Calculated properties

compound	space group	system	method	result
MoSe$_4$V	Pmma, no. 51	-	PBEsol+DMFT	max. long-lived d moment (PM state) 0.455 Bohr magnetons; max. d-shell μ$_{inst}$ 1.877 Bohr magnetons
Co$_4$NbSc	F-43m, no. 216	neutral missing Sc atom (VSc), 24-atom cell	PBEsol+DMFT	max. long-lived d moment (PM state) 0.358 Bohr magnetons; max. d-shell μ$_{inst}$ 1.768 Bohr magnetons
AgHfNb	P4/nmm, no. 129	(1 0 0)-oriented surface, 5.1 Å film	PBEsol+DMFT	max. long-lived d moment (PM state) 0.164 Bohr magnetons; max. d-shell μ$_{inst}$ 1.801 Bohr magnetons; quasiparticle mass enhancement 1.049
TiMnCoSn	F-43m	-	PBEsol+DMFT	max. long-lived d moment (PM state) 0.325 Bohr magnetons; max. d-shell μ$_{inst}$ 1.871 Bohr magnetons; quasiparticle mass enhancement 1.449
CuCoAs	P4/nmm	Bi substituting for As, 1 in 8	PBEsol+DMFT	max. long-lived d moment (PM state) 0.266 Bohr magnetons; max. d-shell μ$_{inst}$ 1.412 Bohr magnetons
Ta$_2$TiW$_4$	C2/m, no. 12	-	PBEsol+DMFT	max. long-lived d moment (PM state) 0.106 Bohr magnetons; max. d-shell μ$_{inst}$ 1.597 Bohr magnetons; quasiparticle mass enhancement 1.032
MnCu2In	Fm-3m	-	PBEsol+DMFT	max. long-lived d moment (PM state) 3.572 Bohr magnetons; max. d-shell μ$_{inst}$ 3.695 Bohr magnetons
Cr$_4$Ru	I4/m, no. 87	-	PBEsol+DMFT	max. long-lived d moment (PM state) 0.220 Bohr magnetons; max. d-shell μ$_{inst}$ 1.966 Bohr magnetons; quasiparticle mass enhancement 1.281
CaHf$_4$S$_8$	R-3m, no. 166	Cr substitutional on Hf (CrHf) (site 1 of 2), 1 in 8	PBEsol+DMFT	max. long-lived d moment (PM state) 3.666 Bohr magnetons; max. d-shell μ$_{inst}$ 3.796 Bohr magnetons
LiNaNiO$_2$	P3m1, no. 156	-	PBEsol+DMFT	max. long-lived d moment (PM state) 1.886 Bohr magnetons; max. d-shell μ$_{inst}$ 1.918 Bohr magnetons
L12 Fe3Ga	Pm-3m	Cd substituting for Ga, 1 in 8	PBEsol+DMFT	max. long-lived d moment (PM state) 1.847 Bohr magnetons; max. d-shell μ$_{inst}$ 2.358 Bohr magnetons
MnRh$_2$Sc	Fm-3m, no. 225	Au substitutional on Rh (AuRh), 1 in 16	PBEsol+DMFT	max. long-lived d moment (PM state) 4.021 Bohr magnetons; max. d-shell μ$_{inst}$ 4.114 Bohr magnetons